Computed values

formula & symmetry & functional & remark & formation enthalpy [eV atom⁻¹] \\
\hline
InGaSSe2 & P3m1, no. 156 & r2SCAN+rVV10 & - & -0.60 \\
TiNb3CN3 & P3m1, no. 156 & PET-OMAD-S (machine-learned potential) & - & -1.17 \\
WInCl6 & F-43m, no. 216 & HSE06 hybrid DFT & doubtful: it includes the strain energy of another functional's geometry & -0.85 \\
Pd4Pt4Si3Ge & I4mm, no. 107 & PET-OMat-S (machine-learned potential) & - & -0.59 \\
ScPt6Ga & P4/mmm, no. 123 & SevenNet-l3i5 (machine-learned potential) & - & -0.75 \\
Mg2Cu3Si & R-3m, no. 166 & rev-vdW-DF2 & doubtful: it includes the strain energy of another functional's geometry & -0.21 \\
MoW3Se7Te & P3m1, no. 156 & r2SCAN+D3(BJ) & - & -0.58 \\
Cu4CdSnS6 & P2/m & HSE06 hybrid DFT & - & -0.24 \\
Hf3ScBi2As2 & P3m1 & PET-OMAD-S (machine-learned potential) & - & -0.78 \\
NbV5C2As2 & Amm2, no. 38 & TM & doubtful: it includes the strain energy of another functional's geometry & -0.61 \\
Rb2AlGaS4 & C2 & DFT-LDA & - & -1.23 \\
Ti5Ge3Se & P63/mcm, no. 193 & DFT-LDA & doubtful: it includes the strain energy of another functional's geometry & -0.82 \\
NbGeAs & P4/nmm, no. 129 & r2SCAN meta-GGA & - & -0.51 \\
CaCuAuGeS4 & C2, no. 5 & r2SCAN meta-GGA & doubtful: it relaxed to a cell whose proportions differ from the given one's by over 8% & -0.81 \\
In4GeBi2Te & I-42m & HSE06 hybrid DFT & - & -0.13 \\
TaTiVZrS8 & P2/m, no. 10 & r2SCAN+D3(BJ) & - & -1.44 \\